Calculated properties

With r2SCAN ΔSCF, we obtain for a Ga atom (with a share of the trapped electrons; neighbours O at 1.86, 1.87 and 1.99 Å; nearest metal Zn at 2.34 Å; 3.66 Å from the defect) at interstitial H (charge -1; as a hydroxyl; nearest metals Zn at 2.4 Å, Zn at 2.5 Å, Zn at 2.6 Å, In at 2.6 Å and Ga at 2.8 Å) in a-InGaZnO$_4$ (remark: not checked against measurements; a learned potential made the glass; it may ionize in a larger cell; metals trap two of the electrons, and in HSE06 such forms are almost never as stable as charge +1; without the cell's charged background, about 0.2 eV higher per unit of positive charge) a core-electron binding energy shift ΔCEBE of Ga 2p from the Ga mean in the defect-free film of -0.73 eV.